DFT results

Calculations on orthorhombic MnCd7SeTe7 (space group Pmm2) with mBJ yield a largest spin moment on one atom of 4.285 μB.